When Li5VF8 (space group No. 65) is calculated with PBE+U, the net magnetic moment is 0.1 μB/atom.

When TaGe2Sb (space group No. 160) (+1% biaxial strain in the (0001) plane) is calculated with r2SCAN meta-GGA, the lattice constant a is 3.764 Å, the lattice constant c is 20.60 Å, the density is 8.831 g/cm³, the mean distance to the nearest neighbour is 2.656 Å, the shortest distance from Ge to its first shell of neighbours is 2.566 Å and the longest distance from Ge to its first shell of neighbours is 2.661 Å.